1. Ho4PbC3 (P63/mmc): r²SCAN formation enthalpy -0.4 eV/atom
2. Hg3SeS2 (Imm2), temperature: 300, grain: 20: HSE06 lattice thermal conductivity (LTC) along the highest-LTC direction, HSE06-BTE, 300 K 1.04 W/mK, average isotopically pure lattice thermal conductivity at 300 K (BTE, HSE06) 1.01 W/mK, 4-phonon scattering normalised by total scattering for heat-transporting modes at 300 K (phonon Boltzmann equation, HSE06 hybrid DFT) 49.9 %, phonon mean free path at 50% cumulative lattice thermal conductivity at 300 K (BTE, HSE06) 22.0 nm, κph(300 K) along a from HSE06 Boltzmann transport calculations 0.99 W/mK, κ_lat along the b axis at 300 K from the phonon Boltzmann equation in HSE06 0.98 W/mK